First-principles data

r²SCAN gives BiMgS2Br [C2/m] an electron mass (along b) of 0.21 m_e, an electron mass (along c) of 0.65 m_e and an electron mass (along a) of 3.3 m_e.
HSE06 gives Ba2PdPt3Bi4 [P-4m2] a calculated band gap of 0.00 eV.
r²SCAN predicts that Ba9Ge3N2 [P-3m1] has a mean Bader charge (Ba) of 1.11 e, a mean Bader charge (Ge) of -2.14 e and a mean Bader charge (N) of -1.77 e.
r²SCAN predicts that MgRh4Zn2Sn [R-3m] has a permittivity at 633 nm (ε1) of -0.14 and a permittivity at 633 nm (ε2) of 17.
r²SCAN+rVV10 gives BaN [C2/m] a gap slope with pressure of 108 meV/GPa, a calculated gap slope with log volume of -2.89 eV, a log moment slope with log volume of 0.02 and a hydrostatic bulk modulus of 26.7 GPa.
r²SCAN gives ScPd5Sn [P4/mmm] a resistivity times mean free path along worst axis of 22.4 ×10⁻¹⁶ Ω m².
r²SCAN gives ordered Ta0.5Nb0.5W [P4/mmm] a reflectance (450 nm) of 51 %, a reflectance (550 nm) of 50 %, a reflectance (633 nm) of 56 % and a reflectance (650 nm) of 59 %.
r²SCAN gives Sr4Nb2O9 [P63/m] a hole mass (in the ab plane) of 3.9 m_e and a hole mass (along c) of 18 m_e.
r²SCAN predicts that Cr2Rh3Cu [P4/mmm] has a net magnetic moment of 0.00 μB per atom.
r²SCAN+rVV10 gives Sr6GaN2 [C2/m] a log moment slope with log volume of 0.19 and a hydrostatic bulk modulus of 30.7 GPa.
r²SCAN gives Ba2Zn2AsPO [Cm] an electron mass (along b) of 0.16 m_e, an electron mass (at 9° from c) of 0.60 m_e and an electron mass (at 9° from the normal to the bc plane) of 0.94 m_e.
r²SCAN+U gives ZnFe3O(PO4)3 [P21/m] a formation energy of -2.12 eV per atom.